With rev-vdW-DF2, we obtain for the reaction Rh(cyclo[CCHCHCHCH])* → Rh* + cyclo[CCHCHCHCH]* on Si-terminated MnP-type RhSi(011) (axes b < a < c) precovered with 15.2 Si per nm² (cell cross-section 1.58 nm^2) (remark: the saddle has no imaginary mode on a rigid slab; the surface itself rearranges) a Rh-C distance in the transition state (breaking bond) of 2.84 Å, a net Bader charge on the adsorbate in the transition state of -2.18 e and a zero-point correction to the forward barrier of -0.04 eV.

Calculations on the surface reaction RhH(CO)4(ads) + O(ads) → RhH(CO)3(ads) + CO2(ads) on Rh(111) bearing 10.2 preadsorbed O per nm² (cell cross-section 1.57 nm^2) with rev-vdW-DF2 (remark: the barrier may be too high, as the path starts above the reactants' lowest state) yield a Rh-C distance in the transition state (breaking bond) of 2.04 Å, a C-O distance in the transition state (forming bond) of 1.72 Å, a magnitude of the transition state's imaginary frequency (rigid slab) of 361 cm-1, a net Bader charge on the adsorbate in the transition state of -0.40 e and a zero-point correction to the forward barrier of -0.01 eV.